Computed values

Al substituting for Ni at the Σ3 (112)[1-10] symmetric tilt grain boundary in CsCl-type NiAl, 1.24 solute atoms per nm² by DFT-r2SCAN => d_min(Al-Ni) 2.36 angstrom, shortest Al-Al contact 2.56 angstrom, normal expansion relative to the clean grain boundary 0.03 angstrom